First-principles data

compound & space group & theory & total magnetic moment per atom [μ_B/atom] \\
\hline
WHf2VO8 & C222 & PBEsol & 0.24 \\